Simulation summary

With transition-state theory on optB88-vdW//r2SCAN+rVV10, we obtain for the reaction O-H* + Ru(acac)2(CO)2 → O-Ru(acac)(CO)2* + Hacac (Ru(acac)2(CO)2 = bis(acetylacetonato)dicarbonylruthenium) at a full inhibitor layer of acetic acid (bound by AcOH + OH* → C2H3O2* + H2O; 3.4 per nm²), less one molecule per cell, on amorphous SiO2 with 4.1 OH per nm² (1.45 nm² cell, gas at 10 Pa) (remark: not checked against measurements; one patch of a glass that a learned potential made; the slab has a lower form; with estimated vibrations) a log10 of the net rate per site in s⁻¹, ignoring competing reactions (150 °C) of -4.7, a log10 of the net rate per site in s⁻¹, ignoring competing reactions (250 °C) of -4.4 and a log10 of the net rate per site in s⁻¹, ignoring competing reactions (350 °C) of -4.3.